First-principles data

Q: What does HSE06 hybrid DFT give for ordered In0.5Al0.5P0.25Sb0.25As0.5 [#6]?
A: The formation enthalpy is -0.40 eV/atom.

Q: What does GGA-PBEsol give for Cu2CaGeSe4 [#121]?
A: The formation enthalpy is -0.60 eV/atom.

Q: What does r2SCAN meta-GGA give for LiNbO3 [#2]?
A: The formation enthalpy is -2.75 eV/atom.
In the lab, LiNbO3 (R3c) shows a formation enthalpy of -1338 kJ/mol.

Q: What does PET-OMAD-S (machine-learned potential) give for ordered BaYAs0.5P0.5 [#74]?
A: The formation enthalpy is -0.88 eV/atom.

Task: estimate the PET-OMAD-S+D3(BJ) (machine-learned potential) result for Hf2SnS4Se2 [#8].
Answer: formation enthalpy -1.18 eV/atom

Task: estimate the r²SCAN+rVV10 result for WNi2Al [#123].
Answer: formation enthalpy -0.26 eV/atom

Task: estimate the GGA-PBEsol result for SnZrBr6 [#148].
Answer: formation enthalpy -1.31 eV/atom

Q: What does GGA-PBEsol give for KScSeTe [R3m]?
A: The formation enthalpy is -1.43 eV/atom.

Q: What does SG4 give for CdZn5Se3Te3 [#156]?
A: The formation enthalpy is -0.44 eV/atom.

Q: What does HSE06 hybrid DFT give for ordered Sn3.5Si2.5C [#160]?
A: The formation enthalpy is 0.60 eV/atom.

Task: estimate the DFT-LDA result for In5P3As2 [Imm2].
Answer: formation enthalpy -0.21 eV/atom

Task: estimate the rev-vdW-DF2 result for ordered Sc0.5Ga0.5N [#59] (remark: doubtful: it includes the strain energy of another functional's geometry).
Answer: formation enthalpy -1.15 eV/atom